r²SCAN+rVV10 gives Rb3Ca2Br7 in No. 139 a mean Bader atomic volume of rubidium of 31.8 Å^3, a mean Bader atomic volume of calcium of 13.0 Å^3 and a mean Bader atomic volume of bromine of 43.8 Å^3.
r2SCAN gives CrOSe in C2/m a first-neighbor distance r(Cr–O) of 1.98 Å and a Se–Se nearest-neighbor distance of 2.36 Å.
r2SCAN gives Ca2Y2Rh3 in No. 166 a L* value of 77, a colour parameter a* of 2, a yellowness (b*) of 12 and a C* value in CIELAB color space of 12.
r2SCAN predicts that Pd7SnTe2 in No. 139 has a Fermi-level DOS projected onto Pd 4d orbitals (per eV per Pd atom) of 0.35, a Fermi-level DOS projected onto Sn 5s orbitals (per eV per Sn atom) of 0.044, a Fermi-level DOS projected onto Sn 5p orbitals (per eV per Sn atom) of 0.50, a Fermi-level DOS projected onto Te 5s orbitals (per eV per Te atom) of 0.041 and a Fermi-level DOS projected onto Te 5p orbitals (per eV per Te atom) of 0.54.
r2SCAN predicts that Pd5Au2Ga in No. 139 has a d ln M/d ln V of 3.86 and a K of 171 GPa.
HSE06 gives SrSnF4 in No. 123 a calculated minimum direct energy gap of 5.40 eV, a bandgap calculated with spin–orbit coupling (SOC) of 4.12 eV and a calculated SOC-corrected minimum direct gap of 5.37 eV.
r2SCAN gives Li2Tl2IrO6 in No. 12 a Fermi-level density of states of 0.24 per eV per atom.
r²SCAN+U predicts that LiGe2VO6 in No. 14 has a magnitude of the V quadrupole coupling constant of 9.73 MHz and a highest ν_NQR(V) of 2.08 MHz.
r²SCAN+rVV10 shifted to the HSE06 gap gives Cs5ClF4 in C2/m a n_∞ of 1.56, a high-frequency dielectric constant of 2.45, an index of refraction at 589 nm of 1.58, a static electronic birefringence of 0.006, a birefringence value (Δn) at λ = 589 nm of 0.006 and an Abbe number of 63.
r2SCAN gives PdAuGa4 in I41/amd an imaginary dielectric function ε_2 (interband only) at 0.5 eV of 39, an imaginary dielectric function ε_2 (interband only) at 0.75 eV of 37, an imaginary dielectric function ε_2 (interband only) at 1 eV of 28, an imaginary dielectric function ε_2 (interband only) at 1.25 eV of 17, an imaginary dielectric function ε_2 (interband only) at 1.5 eV of 13 and an imaginary dielectric function ε_2 (interband only) at 2 eV of 12.
r2SCAN gives Ti2Fe3Sn2 in No. 160 a resistivity–mean free path product along the worst axis of 77.4 ×10⁻¹⁶ Ω m².
r2SCAN gives YTa2Fe2 in No. 139 a V/N of 18 Å³/atom.
r2SCAN predicts that GdC2 in I4/mmm has a largest sphere-integrated spin magnetic moment of 6.93 μ_B.
r2SCAN predicts that MgZrIrPd in No. 216 has a reflectivity for light of wavelength 450 nm of 40 %, a reflectivity for light of wavelength 550 nm of 39 %, a reflectivity for light of wavelength 633 nm of 48 % and a reflectivity for light of wavelength 650 nm of 51 %.
r²SCAN+rVV10 gives Tm2HgSe4 in No. 227 an E_form of -1.6 eV atom⁻¹.
r2SCAN predicts that Y2Pd3Si2 in No. 12 has a bulk modulus of 123 GPa.